DFT results

formula; symmetry; functional; result
cubic perovskite SrMnO₃; -; r²SCAN; "density 5.81 g/cm³; energy above competing phases 38 meV/atom; cohesive energy 5.30 eV/atom"
Zr₁₅VSi₁₆; Cm, monoclinic; r²SCAN; "density 5.57 g/cm³; energy above competing phases 36 meV/atom; cohesive energy 6.07 eV/atom; states at Fermi level 0.28 per eV per atom"
Ga₈O₅(BO₄)(BO₃)₃; Cm, monoclinic; r²SCAN; "density 4.35 g/cm³; energy above competing phases 31 meV/atom; cohesive energy 5.51 eV/atom"
AgZn₃GaS₅; P1, triclinic; r²SCAN; "density 4.36 g/cm³; energy above competing phases 13 meV/atom; cohesive energy 3.32 eV/atom"